DFT results

## AlF/Mo(111)
detailed balance with unit sticking on rev-vdW-DF2 results
remark: this method missed its lab check on binding energies
log10 of the desorption rate constant in s⁻¹ (200 °C): -16.0
log10 of the desorption rate constant in s⁻¹ (300 °C): -10.4
log10 of the desorption rate constant in s⁻¹ (400 °C): -6.5